Computed values

We ran r2SCAN+rVV10 on orthorhombic BaSr3S4 (Cmmm, no. 65) and found that its average frequency weighted by the Ba partial VDOS is 99 cm^-1, its average frequency weighted by the Sr partial VDOS is 118 cm^-1 and its average frequency weighted by the S partial VDOS is 196 cm^-1. We ran r2SCAN+rVV10 on orthorhombic SbSeI (Pnma, no. 62) and found that its average frequency weighted by the Sb partial VDOS is 101 cm^-1, its average frequency weighted by the Se partial VDOS is 142 cm^-1 and its average frequency weighted by the I partial VDOS is 71 cm^-1. We ran r2SCAN+U+rVV10 on tetragonal Sr3Fe2O5Br2 (I4/mmm, no. 139) and found that its average frequency weighted by the Sr partial VDOS is 132 cm^-1, its average frequency weighted by the Fe partial VDOS is 263 cm^-1, its average frequency weighted by the O partial VDOS is 378 cm^-1 and its average frequency weighted by the Br partial VDOS is 109 cm^-1. We ran r2SCAN on tetragonal Sr2AlO4 (I4/mmm, no. 139) and found that its average frequency weighted by the Sr partial VDOS is 141 cm^-1, its average frequency weighted by the Al partial VDOS is 356 cm^-1 and its average frequency weighted by the O partial VDOS is 369 cm^-1. When monoclinic Sn4TeS3 (Pm, no. 6) is calculated with r2SCAN+rVV10, the average frequency weighted by the Sn partial VDOS is 91 cm^-1, the average frequency weighted by the Te partial VDOS is 100 cm^-1 and the average frequency weighted by the S partial VDOS is 199 cm^-1. We ran r2SCAN+rVV10 on rhombohedral TlDyTe2 (R-3m, no. 166) and found that its average frequency weighted by the Tl partial VDOS is 44 cm^-1, its average frequency weighted by the Dy partial VDOS is 93 cm^-1 and its average frequency weighted by the Te partial VDOS is 96 cm^-1. When rhombohedral La3YO6 (R-3, no. 148) is calculated with r2SCAN, the average frequency weighted by the La partial VDOS is 142 cm^-1, the average frequency weighted by the Y partial VDOS is 192 cm^-1 and the average frequency weighted by the O partial VDOS is 344 cm^-1. When trigonal YF3 (P-3c1, no. 165) is calculated with r2SCAN, the average frequency weighted by the Y partial VDOS is 184 cm^-1 and the average frequency weighted by the F partial VDOS is 303 cm^-1. We ran r2SCAN on tetragonal YCu2O4 (I4_1/a, no. 88) and found that its average frequency weighted by the Y partial VDOS is 184 cm^-1, its average frequency weighted by the Cu partial VDOS is 252 cm^-1 and its average frequency weighted by the O partial VDOS is 444 cm^-1. We ran r2SCAN+rVV10 on Na3Ca3AlSb4 (P63mc) and found that its average frequency weighted by the Na partial VDOS is 145 cm^-1, its average frequency weighted by the Ca partial VDOS is 144 cm^-1, its average frequency weighted by the Al partial VDOS is 269 cm^-1 and its average frequency weighted by the Sb partial VDOS is 98 cm^-1. We ran r2SCAN+U+rVV10 on monoclinic KMgMnCl6 (C2/c, no. 15) and found that its average frequency weighted by the K partial VDOS is 112 cm^-1, its average frequency weighted by the Mg partial VDOS is 241 cm^-1, its average frequency weighted by the Mn partial VDOS is 208 cm^-1 and its average frequency weighted by the Cl partial VDOS is 164 cm^-1. We ran r2SCAN on trigonal SrPt2O6 (P-31m, no. 162) and found that its average phonon wavenumber is 354 cm^-1, its Debye temperature from the mean phonon frequency is 680 K, its widest gap in the phonon density of states is 141 cm^-1, its ZPVE is 65.9 meV per atom and its isochoric specific heat capacity (298 K) is 0.297 J/g·K. When rhombohedral Eu2PI (R-3m, no. 166) is calculated with r2SCAN+rVV10, the average phonon wavenumber is 119 cm^-1, the Debye temperature from the mean phonon frequency is 228 K, the widest gap in the phonon density of states is 87 cm^-1, the ZPVE is 22.1 meV per atom and the isochoric specific heat capacity (298 K) is 0.208 J/g·K. When orthorhombic Na3LiP2O7 (C222_1, no. 20) is calculated with r2SCAN, the average frequency weighted by the Na partial VDOS is 178 cm^-1, the average frequency weighted by the Li partial VDOS is 436 cm^-1, the average frequency weighted by the P partial VDOS is 638 cm^-1 and the average frequency weighted by the O partial VDOS is 501 cm^-1. When Y2ZrO5 (Pnma) is calculated with r2SCAN, the average frequency weighted by the Y partial VDOS is 195 cm^-1, the average frequency weighted by the Zr partial VDOS is 233 cm^-1 and the average frequency weighted by the O partial VDOS is 423 cm^-1. We ran r2SCAN+rVV10 on hexagonal BN (P-6m2, no. 187) and found that its average frequency weighted by the B partial VDOS is 908 cm^-1 and its average frequency weighted by the N partial VDOS is 774 cm^-1. When monoclinic LiMgAl3H12 (P2_1/c, no. 14) is calculated with r2SCAN, the average frequency weighted by the Li partial VDOS is 267 cm^-1, the average frequency weighted by the Mg partial VDOS is 229 cm^-1, the average frequency weighted by the Al partial VDOS is 246 cm^-1 and the average frequency weighted by the H partial VDOS is 1038 cm^-1. We ran r2SCAN+rVV10 on Ba2HBr2F (P-4m2) and found that its average frequency weighted by the Ba partial VDOS is 95 cm^-1, its average frequency weighted by the H partial VDOS is 814 cm^-1, its average frequency weighted by the Br partial VDOS is 93 cm^-1 and its average frequency weighted by the F partial VDOS is 224 cm^-1. We ran r2SCAN on cubic WN (Pm-3m, no. 221) and found that its average frequency weighted by the W partial VDOS is 147 cm^-1 and its average frequency weighted by the N partial VDOS is 582 cm^-1. We ran r2SCAN on tetragonal Fe3Co4Al (P4/mmm, no. 123) and found that its average frequency weighted by the Fe partial VDOS is 239 cm^-1, its average frequency weighted by the Co partial VDOS is 230 cm^-1 and its average frequency weighted by the Al partial VDOS is 323 cm^-1. We ran r2SCAN+rVV10 on cubic La3Se4 (I-43d, no. 220) and found that its average frequency weighted by the La partial VDOS is 93 cm^-1 and its average frequency weighted by the Se partial VDOS is 129 cm^-1. We ran r2SCAN on monoclinic SrAl2TeO6 (C2/c, no. 15) and found that its average frequency weighted by the Sr partial VDOS is 149 cm^-1, its average frequency weighted by the Al partial VDOS is 468 cm^-1, its average frequency weighted by the Te partial VDOS is 190 cm^-1 and its average frequency weighted by the O partial VDOS is 449 cm^-1. We ran r2SCAN on hexagonal La(SH)3 (P6_3/m, no. 176) and found that its average frequency weighted by the La partial VDOS is 108 cm^-1, its average frequency weighted by the H partial VDOS is 1155 cm^-1 and its average frequency weighted by the S partial VDOS is 200 cm^-1. When BaPdGe3 (I4mm) is calculated with r2SCAN, the average frequency weighted by the Ba partial VDOS is 96 cm^-1, the average frequency weighted by the Pd partial VDOS is 125 cm^-1 and the average frequency weighted by the Ge partial VDOS is 135 cm^-1. When orthorhombic Ca3Al2N4 (Pnna, no. 52) is calculated with r2SCAN, the average frequency weighted by the Ca partial VDOS is 208 cm^-1, the average frequency weighted by the Al partial VDOS is 438 cm^-1 and the average frequency weighted by the N partial VDOS is 478 cm^-1. When alpha-Al2O3 (R-3c) is calculated with r2SCAN, the average frequency weighted by the Al partial VDOS is 437 cm^-1 and the average frequency weighted by the O partial VDOS is 545 cm^-1. When tetragonal Cs2MnF5 (P4/mmm, no. 123) is calculated with r2SCAN+U, the average frequency weighted by the Cs partial VDOS is 60 cm^-1, the average frequency weighted by the Mn partial VDOS is 300 cm^-1 and the average frequency weighted by the F partial VDOS is 258 cm^-1. When orthorhombic HfCrSi (Pnma, no. 62) is calculated with r2SCAN, the average frequency weighted by the Hf partial VDOS is 126 cm^-1, the average frequency weighted by the Cr partial VDOS is 214 cm^-1 and the average frequency weighted by the Si partial VDOS is 336 cm^-1. When trigonal BaGaTeO6 (P-31c, no. 163) is calculated with r2SCAN, the average phonon wavenumber is 328 cm^-1, the Debye temperature from the mean phonon frequency is 629 K, the widest gap in the phonon density of states is 47 cm^-1, the ZPVE is 60.9 meV per atom and the isochoric specific heat capacity (298 K) is 0.410 J/g·K. When monoclinic MnPO4·H2O (C2/c, no. 15) is calculated with r2SCAN+U, the average frequency weighted by the Mn partial VDOS is 282 cm^-1, the average frequency weighted by the H partial VDOS is 1685 cm^-1, the average frequency weighted by the P partial VDOS is 635 cm^-1 and the average frequency weighted by the O partial VDOS is 499 cm^-1. We ran r2SCAN+rVV10 on AgIn4AlSe8 (P-42m) and found that its average frequency weighted by the Ag partial VDOS is 74 cm^-1, its average frequency weighted by the In partial VDOS is 122 cm^-1, its average frequency weighted by the Al partial VDOS is 305 cm^-1 and its average frequency weighted by the Se partial VDOS is 144 cm^-1. When tetragonal BaGa2Te4 (P4/nbm, no. 125) is calculated with r2SCAN+rVV10, the average frequency weighted by the Ba partial VDOS is 76 cm^-1, the average frequency weighted by the Ga partial VDOS is 160 cm^-1 and the average frequency weighted by the Te partial VDOS is 99 cm^-1.